Simulation summary

According to transition-state theory on HSE06-D3(BJ)//r2SCAN+rVV10 with a ωB97M-V cluster correction, the reaction (O)2Ta(NMe2)3* + H2O → (O)2Ta(NMe2)2(OH)* + HNMe2 (co-reactant's ligand exchange; following O-H* + Ta(NMe2)5 → O-Ta(NMe2)4* + HNMe2 and then O-H* + O-Ta(NMe2)4* → (O)2Ta(NMe2)3* + HNMe2; the grafted Ta is bonded to two O of the surface) on a-SiO2 surface with an areal OH density of 4.1 × 10¹⁴ cm⁻² (1.45 nm² cell) (remark: r2SCAN+rVV10 missed its lab check on barriers; a higher saddle may lie on the way; one patch of a glass that a learned potential made) has a log_10 k(300 °C) for barrier crossing by the adsorbed reactant (k in s⁻¹) of 7.8 and a log_10 k(400 °C) for barrier crossing by the adsorbed reactant (k in s⁻¹) of 8.4.